Calculated properties

crystal & case & theory & remark & ¹⁷O quadrupolar coupling constant C_Q [MHz] \\
\hline
a-InGaZnO₄ cooled at a rate of 3 × 10¹² K/s & O atom (bonded to 2 In, 1 Ga and 1 Zn at 1.83 to 2.26 Å), defect-free, melt-quenched sample 2 & LAK on r2SCAN geometries & such values missed their lab check; a learned potential made the glass & 3.68 \\